LaCuGa3 in I4mm, tetragonal | optB88-vdW | N(E) within ~0.4 eV of E_F 0.330 states/eV per atom